Formula	Symmetry	Method	Result
orthorhombic SSe₃Si₂	Fmm2	DFT (PBEsol)	mass density 4.594 g cm⁻³; ⟨d_NN⟩ 2.431 angstrom; cell parameter a 6.389 angstrom; b 8.288 angstrom; lattice constant c 8.878 angstrom; avg. NN distance at the Si site (8 neighbors) 2.857 angstrom
cubic CdMgPd₂	Fm3̄m	r2SCAN meta-GGA	mass density 8.860 g cm⁻³; ⟨d_NN⟩ 2.771 angstrom; cell parameter a 6.399 angstrom; avg. NN distance at the Cd site (8 neighbors) 2.771 angstrom